First-principles data

We ran r²SCAN+rVV10 on perovskite CaTiO3 with 4 Ti replaced by Hf in a supercell of 8 formula units (single SQS, relaxed to zero stress) (remark: not checked against measurements) and found that its E − 0.5 E(perovskite CaTiO3) − 0.5 E(perovskite CaHfO3) is 77.7 meV per formula unit.